Simulation summary

formula & system & functional & remark & Zn 2p BE shift vs. mean Zn BE of the defect-free film [eV] \\
\hline
InGaZnO4 in the amorphous state & Zn atom (with a share of the trapped electrons; neighbours O at 2.03, 2.03 and 2.30 Å; nearest metal Ga at 2.55 Å; 5.51 Å from the defect) at interstitial H (charge -1; as a hydroxyl; nearest metals Zn at 2.5 Å, Zn at 2.5 Å, Ga at 2.7 Å, In at 2.9 Å and Ga at 3.0 Å) & LAK ΔSCF on r²SCAN geometries & not checked against measurements; a learned potential made the glass; it may ionize in a larger cell; metals trap two of the electrons, and in HSE06 such forms are almost never as stable as charge +1; without the cell's charged background, about 0.2 eV higher per unit of positive charge & -0.30 \\